LDA predicts that Sn4CuAu3 [P2/m, monoclinic] (-2% uniaxial strain along [001]) has an electronic DOS in a window of about ±0.2 eV centered on the Fermi energy of 0.314 states/eV per atom, a strain energy of 1.823 meV/atom and a σ_uniaxial (tensile > 0) of -1.563 GPa. PBE gives Fe2BaAs2 [I4/mmm, tetragonal] (at 20 GPa) an electronic DOS in a window of about ±0.2 eV centered on the Fermi energy of 0.469 states/eV per atom. PBEsol predicts that PbSiCSn [P3m1, trigonal] has an electronic DOS in a window of about ±0.2 eV centered on the Fermi energy of 0.305 states/eV per atom and a mean carrier speed at the Fermi energy of 7.876 10⁵ m/s. PBEsol gives TiNbSi4 [F222] (-0.75% biaxial strain in the (001) plane) an electronic DOS in a window of about ±0.2 eV centered on the Fermi energy of 0.259 states/eV per atom, a strain energy of 2.042 meV/atom and an average in-plane stress (σxx + σyy)/2 (tensile > 0) of -2.900 GPa.